Formula; Case; Functional; Remark; Result
an O vacancy near the interface of amorphous Al2O3 on amorphous InGa3Zn2O8; 4.0 Å into the amorphous Al2O3 from interface 2, at a site bonded to 3 Al; HSE06; "one site in one model; one charge is only metastable; the defect moves or rebonds away from this site; a lower structure may be missing; this method missed its lab check"; "(+2/+1) charge transition level above the a-InGa₃Zn₂O₈ VBM 5.86 eV; trap level (+2/+1) below EC of a-InGa₃Zn₂O₈ -3.00 eV; (+2/+1) charge transition level above the a-Al₂O₃ VBM 5.55 eV; trap level (+2/+1) below EC of a-Al₂O₃ -0.11 eV; (+2/0) charge transition level above the a-InGa₃Zn₂O₈ VBM 4.32 eV; trap level (+2/0) below EC of a-InGa₃Zn₂O₈ -1.46 eV"
O-vacancy defect near the interface of an amorphous HfO₂ film on amorphous InGa₃Zn₂O₈; at a depth of 5.0 Å in amorphous InGa₃Zn₂O₈ from interface 1, with 2 Ga and 1 Zn nearest neighbors; HSE06; "one site in one model; a metastable level; the glass itself may hold the carrier; this method missed its lab check"; "(+1/0) charge transition level above the a-InGa₃Zn₂O₈ VBM 2.52 eV; trap level (+1/0) below EC of a-InGa₃Zn₂O₈ 0.34 eV; (+1/0) charge transition level above the a-HfO₂ VBM 2.11 eV; trap level (+1/0) below EC of a-HfO₂ 3.44 eV"